DFT results

[RPBE on r2SCAN+rVV10 geometries] one Ir atom on free-standing monolayer 1H-WS2 with two neighbouring S vacancies in the upper face (remark: the same calculation in r2SCAN+rVV10 missed its lab check; the highest hop lies on one face, not in the crossing): ΔETS for atom permeation, referenced to the gas-phase atom = -1.16 eV, energy relative to an adatom on the pristine sheet at the transition state for passing through = 0.90 eV
[HSE06-D3(BJ)//r2SCAN+rVV10] Si(111) with a full layer of H, one on each top Si atom, etch step (*Si)GeCl3 + Cl(g) → *Si• + GeCl4(g) (Cl• breaking the last Ge-Si back bond, from the Ge side), cell area 1.15 nm² (remark: not checked against measurements; its electronic state is in doubt; without the halogen atom's spin-orbit coupling): ΔE from separated reactants to adsorbed products, prior to desorption = -1.17 eV
[ωB97M-V//r2SCAN+rVV10] amorphous Al2O3 film surface with an areal OH density of 7.2/nm², reaction O-H* + Ru(EtCp)(NC4H4) → O-Ru(NC4H4)* + EtCpH (Ru(EtCp)(NC4H4) = (ethylcyclopentadienyl)(pyrrolyl)ruthenium), supercell area of 1.11 nm² (remark: not checked against measurements; one patch of a glass that a learned potential made; the slab has a lower form): E(adsorbed products) − E(separated reactants) = 0.31 eV, reaction energy from the separated reactants to the separated products = 1.84 eV, reaction energy from the separated reactants to the separated products, with the surface annealed = 1.48 eV, desorption energy E_des of the gas-phase product = 1.52 eV
[r2SCAN+rVV10//rev-vdW-DF2] dissociation of Mo(CO)4* into Mo(CO)3* and CO* on Mo/N-terminated β-Mo2N(001) (remark: the same calculation in rev-vdW-DF2 missed its lab check; a bond is so stretched that an adsorbate may be little more than its pieces; a ligand is bound by another atom than usual; the saddle has no imaginary mode on a rigid slab): forward barrier Ea,fwd, referenced to the adsorbed reactant = 0.48 eV
[HSE06 (partly with r2SCAN force constants) + T-matrix and Boltzmann transport] cubic diamond (C), substitutional tungsten dopant (WC), q = +1, 1 unpaired spin, defect density 1e20 cm⁻³, without phonon-carrier scattering (remark: the same calculation in r2SCAN missed its lab check on dopants that give free carriers; leaves out scattering by the defect's spin or reorientation; rough, as its electronic state depends on the k-points; the force constants are rough): average rate of phonon scattering by defects at 4 THz = 1200 ns⁻¹, average rate of phonon scattering by defects at 6 THz = 44 ns⁻¹, average rate of phonon scattering by defects at 8 THz = 50 ns⁻¹, average rate of phonon scattering by defects at 12 THz = 140 ns⁻¹, average rate of phonon scattering by defects at 16 THz = 230 ns⁻¹, average rate of phonon scattering by defects at 24 THz = 140 ns⁻¹
[HSE06] monoclinic HfO2 (No. 14), copper–carbon defect pair (Cu_i–C_O), global-minimum configuration found for each charge state (remark: the supercell may bias an open shell's anisotropy; not checked against measurements): formation energy change ΔE_form of the defect in charge state 0 for a -1.5% hydrostatic change in cell volume = 213 meV, formation energy change ΔE_form of the defect in charge state 0 for a +1.5% hydrostatic change in cell volume = -207 meV, strain-induced shift in formation energy under -2% in-plane biaxial strain on (001), charge state q = 0 = 340 meV, strain-induced shift in formation energy under +2% in-plane biaxial strain on (001), charge state q = 0 = -346 meV, ΔEf (q = 0) at -1% strain under uniaxial stress along [100] = 58 meV, ΔEf (q = 0) at +1% strain under uniaxial stress along [100] = -55 meV
[PBEsol (partly with r2SCAN force constants) + T-matrix and Boltzmann transport] AlN, chlorine on the nitrogen site (ClN), N_defect = 1e20 cm^-3, charge state +2, free-carrier scattering omitted (remark: the same calculation in r2SCAN missed its lab check on dopants that give free carriers; the defect's scattering is probably a little low): average rate of phonon scattering by defects at 2 THz = 0.37 ns⁻¹, average rate of phonon scattering by defects at 3 THz = 2.8 ns⁻¹, average rate of phonon scattering by defects at 4 THz = 23 ns⁻¹, average rate of phonon scattering by defects at 6 THz = 150 ns⁻¹, average rate of phonon scattering by defects at 8 THz = 150 ns⁻¹, average rate of phonon scattering by defects at 12 THz = 120 ns⁻¹
[ωB97M-V//ωB97X-D3(BJ)] the gas-phase dissociative ionization e⁻ + InCl(NH3) → In(NH3)⁺ + Cl + 2 e⁻ (remark: not checked against measurements): 0 K thermochemical threshold energy = 9.49 eV